Simulation summary

hexagonal Ti5NiSb3 (space group No. 193), dilute solid solution of copper
functional: r²SCAN
remark: it replaces Ni
heat of solution at saturation: 0.01 eV
change of volume: 1.5 Å³ per solute atom

Ti4ON3 (space group Pm-3m), dilute Al solute
functional: r²SCAN
remark: it replaces Ti
heat of solution at saturation: 1.64 eV
change of volume: -2.0 Å³ per solute atom

Y5Ru2 (space group C2/c), dilute Ca solute
functional: r²SCAN
remark: it replaces Y
heat of solution at saturation: 0.30 eV
change of volume: 1.8 Å³ per solute atom

orthorhombic CeRhAl (space group No. 62), dilute solid solution of copper
functional: r²SCAN
remark: it replaces Rh
heat of solution at saturation: -0.05 eV
change of volume: 0.7 Å³ per solute atom

Ti3Al (space group Pmmn), dilute Cu solute
functional: r²SCAN
remark: it replaces Al
heat of solution at saturation: 0.52 eV
change of volume: -4.4 Å³ per solute atom

tetragonal Mo5Si3 (space group I4/mcm), dilute Ta solute
functional: r²SCAN
remark: it replaces Mo
heat of solution at saturation: 0.04 eV
change of volume: 2.4 Å³ per solute atom

purple plague (AuAl2) (space group Fm-3m), dilute Si solute
functional: r²SCAN
remark: it replaces Au
heat of solution at saturation: -0.18 eV
change of volume: -2.6 Å³ per solute atom

ε-Ti2N (space group P42/mnm), dilute O solute on N's site
functional: r²SCAN
heat of solution at saturation: 0.08 eV
change of volume: -0.3 Å³ per solute atom